Within LDA, Ag4Hg2Sn2Se7S (#6) (remark: doubtful: it includes the strain energy of another functional's geometry) is found to have an alloy formation enthalpy from the Pmn21 parent compounds Ag2HgSnSe4 and Ag2HgSnS4 of -0.259 meV/atom.